Simulation summary

Task: estimate the r2SCAN+rVV10 result for RbCu2Sc3Te6 [C2/m].
Answer: magnitude of the Cu quadrupole coupling constant 7.38 MHz and maximum copper nuclear quadrupole resonance (NQR) frequency 3.89 MHz

Task: estimate the r²SCAN result for Sr2YAsO6 [R-3].
Answer: magnitude of the O quadrupole coupling constant 5.51 MHz and maximum oxygen nuclear quadrupole resonance (NQR) frequency 1.65 MHz

Q: What does r²SCAN give for NiRuAl2 [P4/mmm]?
A: The magnitude of the Ru quadrupole coupling constant is 8.19 MHz, the maximum ruthenium nuclear quadrupole resonance (NQR) frequency is 2.46 MHz, the EFG Vzz (Al) is 1.44 ×10²¹ V/m², the EFG asymmetry parameter η at the Al site is 0.77, the magnitude of the Al quadrupole coupling constant is 5.11 MHz and the maximum aluminum nuclear quadrupole resonance (NQR) frequency is 1.40 MHz.

Task: estimate the r²SCAN result for Ca3NiCu2Al6 [R-3m].
Answer: magnitude of the Cu quadrupole coupling constant 3.19 MHz, maximum copper nuclear quadrupole resonance (NQR) frequency 1.60 MHz, EFG Vzz (Al) -1.07 ×10²¹ V/m², EFG asymmetry parameter η at the Al site 0.16, magnitude of the Al quadrupole coupling constant 3.79 MHz and maximum aluminum nuclear quadrupole resonance (NQR) frequency 1.13 MHz

Q: What does r2SCAN+rVV10 give for CsYbGaTe3 [Cmcm]?
A: The magnitude of the Ga quadrupole coupling constant is 19.8 MHz and the maximum gallium nuclear quadrupole resonance (NQR) frequency is 11.4 MHz.

Q: What does r²SCAN give for NaBa4Al2B8O18Cl3 [P42nm]?
A: The magnitude of the Ba quadrupole coupling constant is 53.2 MHz, the maximum barium nuclear quadrupole resonance (NQR) frequency is 30.1 MHz, the EFG Vzz (Al) is -0.53 ×10²¹ V/m², the EFG asymmetry parameter η at the Al site is 0.71, the magnitude of the Al quadrupole coupling constant is 1.90 MHz and the maximum aluminum nuclear quadrupole resonance (NQR) frequency is 0.526 MHz.

Q: What does r²SCAN give for CaLa2Ga2 [P4/mbm]?
A: The magnitude of the La quadrupole coupling constant is 72.7 MHz, the maximum lanthanum nuclear quadrupole resonance (NQR) frequency is 15.4 MHz, the EFG Vzz (Ga) is -1.21 ×10²¹ V/m², the EFG asymmetry parameter η at the Ga site is 0.02, the magnitude of the Ga quadrupole coupling constant is 5.02 MHz and the maximum gallium nuclear quadrupole resonance (NQR) frequency is 2.51 MHz.

Q: What does r²SCAN give for Ta2Nb6V [P-1]?
A: The magnitude of the V quadrupole coupling constant is 0.537 MHz and the maximum vanadium nuclear quadrupole resonance (NQR) frequency is 0.114 MHz.